[PBEsol] RaSrCdSb2 (space group Cmc21): isotropic aggregate V_S = 1.769 km/s, Debye temperature Θ_D from the average sound velocity = 178.4 K